compound; case; method; nearest nonbonded approach of adsorbate O to surface H [Å]; largest change in d(Co–C) from the free to the adsorbed molecule [Å]
dicobalt hexacarbonyl tert-butylacetylene adsorbed on β-Si3N4(0001) with 6.0 NH2 and 6.0 NH per nm²; coverage 0.67 per nm², intact; r2SCAN+rVV10; 2.42; 0.011